Calculated properties

[r²SCAN] Cr-Ru compound Cr4Ru (I4/m, tetragonal): theoretical band gap = 0.00 eV
[r2SCAN+SOC] Y-Pt-In compound Y2Pt2In (P4/mbm, tetragonal), (100) slab, t_film = 11.5 Å: theoretical band gap = 0.00 eV
[optB88-vdW] CaCl2I2Rb2 (I4/mmm, tetragonal): theoretical band gap = 4.08 eV
[HSE06] B19 NbPt, (100) slab, t_film = 4.6 Å: theoretical band gap = 0.00 eV [expt.: bulk NbPt (phase not stated): band gap = 0 eV (a metal, no gap)]
[HSE06] Mo-Ir-Pt-Al compound Mo3IrPtAl3 (P3, trigonal): theoretical band gap = 0.00 eV
[HSE06] La-Hf-Zr-Pt compound La2HfZrPt2 (Ibam, orthorhombic): theoretical band gap = 0.00 eV
[PBEsol] Au-Ag compound AuAg3 (Cmcm, orthorhombic), (010) slab, t_film = 9.9 Å: theoretical band gap = 0.00 eV
[PBEsol+DMFT] Fe-Ni compound Fe2Ni (Pnma, orthorhombic), (001) slab, t_film = 11.3 Å: theoretical band gap = 0.00 eV
[LDA] Nb3W (R-3m), (0001) surface, 4.6 Å film: theoretical band gap = 0.00 eV
[HSE06] Co2PtNi3Al6, (100) film, about 12 Å thick ({102} on the underlying tetragonal axes), with Ir for the outermost Co: theoretical band gap = 0.00 eV
[HSE06] Ta-Mn-Ni-Au compound Ta4Mn6NiAu (P-3m1, trigonal): theoretical band gap = 0.00 eV
[OFR2] Cr2N4NbW4Zr (I4mm, tetragonal): theoretical band gap = 0.00 eV
[HSE06] PPt2Te3 (P-3m1, trigonal): theoretical band gap = 0.00 eV
[PBEsol] Ca-Al-Sn compound Ca4AlSn3 (I4/mcm, tetragonal), (101) slab, t_film = 5.3 Å: theoretical band gap = 0.00 eV
[HISS+SOC] ReS3SeW (Cm, monoclinic): theoretical band gap = 0.00 eV
[r2SCAN+SOC] C3Si2W (Imm2, orthorhombic), (010) slab, t_film = 19.1 Å: theoretical band gap = 0.00 eV
[HSE06] Ga2PSb, thin film exposing the (010) face, ~7 Å thick ({11-20} of the parent hexagonal lattice), outermost Ga replaced by B: theoretical band gap = 0.00 eV
[LDA (VWN)] Co-Zn compound Co3Zn (P4/mmm, tetragonal): theoretical band gap = 0.00 eV
[HISS] yttrium platinum germanide (YPt2Ge) (Pnma, orthorhombic), (001) slab, t_film = 8.3 Å: theoretical band gap = 0.00 eV
[HSE06] indium aluminum selenide (InAlSe2) (P-1, triclinic): theoretical band gap = 0.91 eV
[HSEsol] La-Ag-Ga compound La6AgGa (I4/mmm, tetragonal), (100) slab, t_film = 5.3 Å: theoretical band gap = 0.00 eV
[r²SCAN] V-Co-Pd compound V2CoPd (P4/mmm, tetragonal), (110) slab, t_film = 3.7 Å: theoretical band gap = 0.00 eV
[HISS] Ru-Ir compound RuIr8 (I4/mmm, tetragonal): theoretical band gap = 0.00 eV
[HSE06] tantalum niobium germanide (TaNb2Ge6) (C222, orthorhombic), (001) slab, t_film = 6.7 Å: theoretical band gap = 0.00 eV